DFT results

According to r2SCAN, tetragonal Sc$_{9}$MgHf$_{2}$ (space group P4/mmm) has a mean Bader basin volume (Sc) of 18.6 Å³, a mean Bader basin volume (Mg) of 29.8 Å³ and a mean Bader basin volume (Hf) of 46.2 Å³.

According to r2SCAN, orthorhombic Mo$_{2}$Fe$_{3}$B$_{2}$ (space group Cmmm) has a mean Bader basin volume (Mo) of 12.9 Å³, a mean Bader basin volume (Fe) of 12.2 Å³ and a mean Bader basin volume (B) of 7.7 Å³.